DFT results

monoclinic La2Pd2Cu (C2/m, #12) by r²SCAN => mean first-shell distance ⟨R⟩ for the Pd site 3.063 Å